formula  symmetry  system  method  remark  result
Fe1 Ni1  P4/mmm  brittle cleavage parallel to the (001) crystallographic plane, L10 structure  PBEsol  this method missed its lab check; leaves out plastic flow and lattice trapping  minimum Griffith mode-I fracture toughness over crack-front directions 1.29 MPa m^0.5; mode I critical stress intensity factor from the Griffith criterion, maximized over crack-front directions 1.35 MPa m^0.5
Hf0.75Zr0.25O2:Y (Pca2₁, 12.5% cation-site substitution, 3.12% of O sites vacant for charge balance)  -  stress-free, one quasi-random Hf21Zr7Y4O62 cell  PBEsol  -  a lattice parameter 5.244 Å; b-axis length 5.063 Å; c-axis lattice parameter 5.111 Å
zinc-blende ZnS  F-43m  Al on Zn's site next to Na on Zn's site, in its lowest form at each charge  HSE06  not checked against measurements  lowest principal elastic dipole moment at charge 0 (positive sign: defect expands the lattice) 5.1 eV; middle principal value of the elastic dipole tensor Pij at q = 0 (positive = expands the crystal) 5.3 eV; largest principal value of the elastic dipole tensor in charge state 0 (positive for lattice expansion) 6.4 eV
amorphous mixed oxide of indium, gallium and zinc in the atomic proportions 1:1:4  -  O atom (neighbours Zn at 1.96 Å (which has 4 O), In at 2.09 Å (4 O), In at 2.12 Å (4 O), Zn at 2.45 Å (4 O); 2.56 Å from the defect) at an O vacancy holding one H (charge +1; as H on metal; the missing O was bonded to 1 In, 1 Ga and 2 Zn; nearest metals Ga at 1.8 Å, Zn at 2.0 Å, In at 2.5 Å, Zn at 2.6 Å and Ga at 3.2 Å)  LAK on r2SCAN geometries  such values missed their lab check; a learned potential made the glass  ¹⁷O quadrupolar coupling constant C_Q -3.22 MHz; quadrupolar asymmetry parameter ηQ 0.63
wurtzite gallium nitride  -  F at the N position paired with Ca at the Ga position, charge 0, spin 1/2, about C1 symmetry, nucleus: Ca with 1 F at 2.18 Å and 3 N at 2.21 to 2.24 Å, part of the defect, 3.12 Å from the atom with the most spin  DD-PBE0 on HSE06 geometries  this charge is never the stable one; the isotropic part lacks core polarization  ⁴³Ca Fermi-contact hyperfine constant -24.5 MHz; anisotropic ⁴³Ca hyperfine constant b (A∥ = a + 2b) -3.15 MHz
zircon-type hafnium silicate  -  H in an interstitial position paired with B at the Si position, charge -1, spin 1/2, about C1 symmetry, nucleus: B with 3 O at 1.44 to 1.48 Å, part of the defect and with the most spin  HSE06  this charge is never the stable one  boron-11 quadrupole coupling constant (QCC) -0.54 MHz; electric field gradient asymmetry parameter 0.23; net spin within the atom's Voronoi cell 0.435 electrons; s-projected spin magnetization within the atom's PAW sphere 0.050 electrons; l = 1 component of the spin population in the atom's PAW sphere 0.194 electrons
extra Ni atom on the surface of free-standing puckered monolayer GeSe  -  -  r2SCAN+rVV10  the same atoms are lower as another defect; not checked against measurements  binding energy of the free neutral atom to the sheet (positive if bound) 3.56 eV
Si0.5Ge0.5(100)-(2×1), with one Cl on each dimer atom  -  one impact of a neutral 35 eV Ar atom, incident along the normal, aimed at a point 0.1 Å from the highest atom, which is Cl, on a line that passes 0.10 Å from Cl 2.0 Å above the top and 0.75 Å from Ge at the top, slab at 0 K, depths below the host's highest atom, negative above it  r2SCAN molecular dynamics  one trajectory, not a mean  distance from the projectile to the nearest atom at 53.5 fs 3.38 Å; distance from the projectile to the nearest atom at 75.4 fs 3.74 Å; distance from the projectile to the nearest atom at 99.5 fs 3.84 Å; distance from the projectile to the nearest atom at 123.8 fs 4.07 Å
an As vacancy with added H near the interface of Al2O3 on Ga-terminated GaAs(001)  -  1.7 Å into the GaAs from interface 1, the upper cation-terminated (001) face of GaAs against Al2O3  HISS  one site in one model; a metastable level in HSE06; the passivant doesn't stay bonded at the defect; includes a wider rearrangement of the stack; its depth differs with its charge; the same calculation in HSE06 missed its lab check  thermodynamic charge transition level ε(+4/+3) referenced to the GaAs valence band maximum 0.50 eV; thermodynamic charge transition level ε(+2/+1) referenced to the GaAs valence band maximum 0.76 eV; thermodynamic charge transition level ε(+1/0) referenced to the GaAs valence band maximum 0.35 eV
β-silicon nitride  -  O in an interstitial position paired with O in an interstitial position, net spin 1 μB at charge -1 and 0 μB at charge -2  HISS  such values missed their lab check  reorganisation energy λ for q = -1, starting at the q = -2 equilibrium geometry 1.70 eV; Huang–Rhys factor on the q = -1 potential energy surface, starting from the q = -2 structure 40; energy of the effective phonon mode at charge -1, 1D configuration coordinate for the -1/-2 transition 39 meV; reorganisation energy λ for q = -2, starting at the q = -1 equilibrium geometry 1.61 eV; Huang–Rhys factor on the q = -2 potential energy surface, starting from the q = -1 structure 35; energy of the effective phonon mode at charge -2, 1D configuration coordinate for the -1/-2 transition 43 meV
hydroxylated monoclinic HfO2(-111), with 2.3 terminal OH and 2.3 bridging OH per nm²  -  those unreacted O-H bonds that were held in place (4 per cell) around the step O-H* + SiMe3Cl → O-SiMe3* + HCl, 1.3 nm² cell  finite-field PBEsol  not checked against measurements; the product may have lower forms; each bond is taken as a local mode  total IR intensity of their stretching modes after the reaction step (electric field normal to the surface) 72 km/mol
Si–O bond-breaking reaction of SiF3-OSiH3 (SiO2 cluster model) in water with NH2OH as the O-nucleophile  -  3 further explicit waters, etchant at 1 mol/L, associative path  ωB97M-V/SMD//B3LYP-D4  this method missed its lab check  Gibbs free energy of the third intermediate (adduct) relative to the separated reactants at 25 °C -14.4 kJ mol⁻¹; free energy of the adduct INT4 relative to the isolated reactants at 25 °C 17.5 kJ mol⁻¹; ΔG(INT5, adduct) at 25 °C relative to separated reactants 8.8 kJ mol⁻¹; free energy of the sixth transition state (Si-O bond breaking) relative to the isolated reactants at 25 °C 17.0 kJ mol⁻¹; ΔGPC relative to isolated reactants (T = 25 °C) -7.3 kJ mol⁻¹